{"formula": "monoclinic ZrO2", "case": "Co_Zr, Q = -1, S = 2, ~C1", "xc": "PBEsol on HSE06 geometries", "integrated spin density summed over all Co sites [electrons]": 2.94, "integrated spin density summed over all O sites [electrons]": 1.01, "integrated spin density summed over all Zr sites [electrons]": 0.06}
{"formula": "rutile GeO2", "sg": "P42/mnm", "case": "Co on Ge's site, charge 0, spin 1/2, about D2h symmetry", "xc": "r2SCAN on HSE06 geometries", "integrated spin density summed over all Co sites [electrons]": 0.80, "integrated spin density summed over all Ge sites [electrons]": -0.01, "integrated spin density summed over all O sites [electrons]": 0.21}